According to r2SCAN, yttrium ruthenium zinc boride (Y2RuZnB) in P4/mmm has a ρ of 5.860 g/cm3, an avg. NN distance rNN of 2.437 Å, a unit cell dimension a of 5.077 Å, a unit-cell edge length c of 3.904 Å and an average distance between B and its 2 nearest neighbours of 1.952 Å. According to WC, intermetallic ScAgCuIn in F-43m has a DOS within ~0.4 eV of EF of 0.393 states/eV per atom. At the r2SCAN level, titanium niobium platinum silicide (TiNbPt2Si2) in Pmc21 (superlattice with a 1 + 1 repeat) shows a V/N of 15 Å³/atom. At the HISS level, ordered Ba0.25Sr0.75InP in I4mm shows a DOS within ~0.4 eV of EF of 0.165 states/eV per atom. According to LDA, intermetallic LaCuAuGa2 in I-4m2 has a calculated E_gap of 0.0 eV. According to PBEsol+DMFT, zirconium vanadium telluride (ZrVTe4) in P-3m1 (superlattice with a 1 + 1 repeat) has a maximum PM-phase persistent d-shell moment of 1.600 μB, a max. d-shell μ_inst of 2.345 μB and a quasiparticle mass enhancement factor m*/mb of 2.561. According to LDA, intermetallic CdTiGa2 in P4/mmm has a formation energy from the elements of -0.3 eV per atom. At the r2SCAN level, BeAl2Te4 in I-4 (remark: doubtful) shows an electron effective mass m* of 1.20 m₀. According to RPA@r2SCAN, intermetallic MgVIrZn in F-43m has a formation energy from the elements of -0.3 eV per atom. At the r2SCAN level, Sb3TeS in P2/m (1 + 1 superlattice) shows a V/N of 30 Å³/atom. According to WC, Na2SrSeS in P-3m1 (2 + 2 superlattice) has an electron effective mass m* of 0.24 m₀. At the LAK level, intermetallic Fe2CoAl2Ga2 in Fmmm (superlattice with a 1 + 1 repeat) (remark: doubtful: the average over energy may be far from the value at the Fermi level itself, and can even change the other way) shows a DOS within ~0.4 eV of EF of 0.577 states/eV per atom. According to MACE-MPA-0 (machine-learned potential), AgCuCdSnS4 in I-4 has a formation energy from the elements of -0.4 eV per atom. At the r2SCAN-L level, intermetallic Co2PtAl3 in P4/mmm shows a calculated E_gap of 0.0 eV. According to r2SCAN, ordered Ba0.5Sr0.5S3 in C2 (superlattice with a 1 + 1 repeat) has an electron effective mass m* of 0.93 m₀. According to LDA, a nanosheet of CaTlSCl (remark: doubtful: it includes the strain energy of another functional's geometry) has a formation energy from the elements of -1.6 eV per atom. According to SevenNet-l3i5 (machine-learned potential), ordered KSn0.5Ge0.5As0.5Sb0.25P0.25 in Cm (superlattice with a 1 + 1 repeat) has an elastic Debye temperature θD of 173.2 K. At the r2SCAN+SOC level, intermetallic V2Rh in C2/m (remark: doubtful: it includes the strain energy of another functional's geometry) shows a formation energy from the elements of -0.3 eV per atom. According to PET-OMat-S (machine-learned potential), intermetallic HfCrCu6 in P4/mmm (superlattice with a 1 + 1 repeat) has a B0 of 118 GPa. According to PET-OMat-S (machine-learned potential), Ni2BC in Amm2 (superlattice with a 3 + 3 repeat) has a formation energy from the elements of 0.2 eV per atom. According to AM05, intermetallic Ti3Ag in Pm-3n (remark: doubtful: it includes the strain energy of another functional's geometry) has a formation energy from the elements of 0.0 eV per atom. At the WC level, intermetallic La2CoNi in P-3m1 (superlattice with a 3 + 3 repeat) (remark: doubtful: it includes the strain energy of another functional's geometry) shows a formation energy from the elements of 0.0 eV per atom. At the r2SCAN level, BeHgSi2As4 in I-4 shows a directionally averaged hole effective mass (harmonic mean) of 0.191 m₀. According to r2SCAN, V2InC in P63/mmc has a V/N of 13 Å³/atom.